DFT results

DFT-HSE06 run on ZrTa2Al4(101) surface (I4/mmm, No. 139), 4.2 Å film finished: work function = 4.54 eV
DFT-r2SCAN run on Ti6Ni2N(110) surface (C2/m, No. 12), 11.4 Å film finished: work function = 3.40 eV
HSE03 run on Sc2Zr3Zn2(11-20) surface (R3m, No. 160), 11.9 Å film finished: work function = 3.79 eV
DFT-HSE06 run on NbPd2(110) surface (I4/mmm, No. 139), 9.4 Å film finished: work function = 4.71 eV
MS0 run on CaPtAl(100) surface (P4/nmm, No. 129), 6.3 Å film finished: work function = 3.42 eV
DFT-PBEsol run on CoPt2Ni(110) surface (P4/mmm, No. 123), 7.5 Å film finished: work function = 5.33 eV
DFT-PBEsol run on manganese disilicide (MnSi2) (I4/mmm, No. 139), (001) facet, 7.3 Å film finished: work function = 4.58 eV
DFT (LDA) run on Cu2GeS2Se(010) surface (Imm2, No. 44), 16.8 Å film finished: work function = 4.74 eV
HISS run on Ca4Mg (P-421c), (001) surface, 7.7 Å film (remark: doubtful: the k-mesh, or the interpolation on it, may be too coarse) finished: work function = 2.73 eV
DFT-PBEsol run on Zr4CoPt(101) surface (P4/mcc, No. 124), 4.1 Å film finished: work function = 3.60 eV
DFT-r2SCAN run on SrMgAuAg(11-20) surface (R3m, No. 160), 11.7 Å film finished: work function = 3.41 eV
DFT-r2SCAN run on RhPtNiGa(110) surface (F-43m, No. 216), 8.4 Å film (remark: doubtful) finished: work function = 4.83 eV